Computed values

r2SCAN+rVV10 run on short-circuited VN(001)/KNbO3(001)/VN(001) heterostructure with KNbO3 in the tetragonal P4mm phase, 16 cation planes thick, ending in NbO2 below and KO above, rock-salt VN strained to fit the film, started as one domain, polarized toward the top interface, polarity named as it started (remark: not checked against measurements; the film split into two opposed domains, so its polarization and field are only means; carriers spilled into the film in r2SCAN+rVV10, so barriers and fields reflect a pinned band edge, not the interface; rough, as the potential in the film isn't linear) finished: electric displacement D at the film center = -1.9 μC/cm²